Simulation summary

Sn2AsF (Pmn21) / DFT-PBEsol (remark: doubtful: the gap is so narrow that the bands may be inverted) / orientationally averaged effective hole mass (harmonic average): 0.427 mₑ
LiCuTa2O6 (R3) / DFT-PBE (remark: doubtful) / orientationally averaged effective hole mass (harmonic average): 3.732 mₑ
AlScY2N4 (R-3m) / TPSS (remark: doubtful: the gap is so narrow that the bands may be inverted) / orientationally averaged effective hole mass (harmonic average): 0.406 mₑ
BiNbLi2O6 (R3), -1.5% biaxial strain parallel to (0001) / DFT-PBEsol (remark: doubtful) / orientationally averaged effective hole mass (harmonic average): 1.851 mₑ